## TiO2(010) slab (Pnma, orthorhombic), 5.6 Å film
PBEsol results
EA: 4.4 eV
observed: TiO2 (phase not stated): electron affinity 4.1 eV (from conduction band minimum versus vacuum)

## Nb4CN2 (I4/mmm, tetragonal)
PBE results
remark: without LO-TO splitting
highest optical phonon frequency at Γ: 677 cm⁻¹

## RuFeBi2O6 (R3, rhombohedral)
r²SCAN results
remark: doubtful: it includes the strain energy of another functional's geometry
formation enthalpy: -1.3 eV per atom

## AlScN2 (R-3m, rhombohedral), neutral vacant N site (next to 6 Sc), 32-atom cell
PBEsol results
calculated width of the largest electronic gap close to E_F: 0.295 eV
calculated occupied-unoccupied gap: 0.000 eV

## AgTi3(0001) slab (P63/mmc, hexagonal), 7.2 Å film
PBEsol results
work function: 4.4 eV

## AlB2N3 (I-4m2, tetragonal), substitutional Cd on the Al site, 1 in 5
PBE+D3(BJ) results
total spin moment m_s of the cell: 0.999 μB
maximum spin magnetic moment on a single atom: 0.110 μB

## AlIr (R-3m, rhombohedral)
PBE results
lattice parameter a: 4.266 Å
c-axis length: 5.223 Å
ρ: 13.27 g cm⁻³
mean NN distance: 2.611 Å
avg. distance from Ir to its 8 NNs: 2.612 Å
observed: AlIr (Pm-3m): density 13.709 g/cm³ (X-ray)

## K2BiAsSnS6 (P3, trigonal)
RPBE results
electron effective mass m*: 0.80 m₀

## HfSTe (P3m1, trigonal)
PBE+D3(BJ) results
V/N: 25 A^3/atom

## chalcopyrite AgGaS2 (I-42d), (110) surface, 12.0 Å film
PBE0@PBE results
EA: 3.7 eV

## zinc-blende InP (F-43m), (110) surface, 16.7 Å film
PBEsol results
ionization potential (IP): 5.2 eV
observed: ionisation energy 5.69 eV (zincblende, (110) face, 300 K, photoemission)

## WTaS4 (P-6m2, hexagonal), substitutional Sb on the S site (next to 3 W), 1 in 16
LDA results
remark: doubtful
density of states within about 0.4 eV of the Fermi energy: 0.473 states/eV per atom

## Li2TaSbO6 (R-3), (11-20) surface, 7.8 Å film
PBEsol results
EA: 5.1 eV

## TiZrSe4 (P2/m, monoclinic), 2D form, 2 layers
PBE+D3(BJ) results
cleavage energy E_cl: 0.5 J/m²

## InBP2(11-20) slab (P3m1, trigonal), 7.3 Å film
PBE results
ionization potential (IP): 4.9 eV

## Al4P3As (Pm, monoclinic)
GFN1-xTB (tight binding) results
bulk elastic modulus: 69 GPa